DFT results

crystal  symmetry  case  method  nearest-neighbour B–N distance, charge state +3 [Å]  nearest-neighbour B–N distance, charge state +2 [Å]  nearest-neighbour B–N distance, charge state +1 [Å]  nearest-neighbour B–N distance, charge state 0 [Å]
InAl7N8  Cm  interstitial B, an ordered alloy  r2SCAN  1.47  1.55  1.61  1.34